First-principles data

compound; theory; remark; silicon-bromine distance in the activated complex (bond being broken) [Å]; magnitude of the TS imaginary frequency with the slab atoms held fixed [1/cm]; net Bader charge of the adsorbate at the transition state [e]; change in forward activation energy on including zero-point energy [eV]
SiBrCl2* → SiCl2* + Br* on the Si-terminated TaSi2(10-12) surface; rev-vdW-DF2; -; 3.15; 54; -0.65; -0.01
surface decomposition of SiBrCl2* to SiCl2* + Br* on the Si termination of tetragonal-phase MoSi2(112); rev-vdW-DF2; -; 2.81; 11; -0.62; -0.02
the reaction SiBr2I* → SiBrI* + Br* on Si-terminated HfSi(210) (axes b < c < a); rev-vdW-DF2; -; 2.98; 68; -0.86; -0.01
SiBr2I* → SiBrI* + Br* on the Si-terminated NbSi2(10-12) surface; rev-vdW-DF2; -; 2.71; 68; -0.59; -0.01
SiHBr3(a) → SiHBr2(a) + Br(a) step on the C49-TiSi2(021) slab terminated by Si (bulk cell with a < c < b); rev-vdW-DF2; "the saddle is mainly another motion than the bond's breaking; further bonds break past the saddle"; 2.25; 97; -0.22; -0.05
surface reaction SiBr(CH3)3_ads → Si(CH3)3_ads + Br_ads on single-crystal W(110); rev-vdW-DF2; -; 2.66; 105; -0.15; -0.02
surface decomposition of SiBr3N(CH3)2* to SiBr2N(CH3)2* + Br* on the Si termination of tetragonal-phase WSi2(112); rev-vdW-DF2; -; 2.38; 92; -0.36; -0.03